K4Ba2Sb2O [I4/mmm, tetragonal] by r2SCAN => ρ 3.83 g/cm3, decomposition energy (negative if stable) 5 meV atom⁻¹, cohesion energy 2.91 eV per atom
Sr(SCN)2 [C2/m, monoclinic] by r2SCAN => ρ 2.34 g/cm3, decomposition energy (negative if stable) 178 meV atom⁻¹, cohesion energy 5.17 eV per atom
KBaPt2P2 [P-3m1] by r2SCAN => ρ 7.22 g/cm3, decomposition energy (negative if stable) 132 meV atom⁻¹, cohesion energy 4.40 eV per atom, N(E_F) 0.65 per eV per atom
RbKSnO2 [P2_1/m, monoclinic] by r2SCAN => ρ 3.66 g/cm3, decomposition energy (negative if stable) 44 meV atom⁻¹, cohesion energy 3.58 eV per atom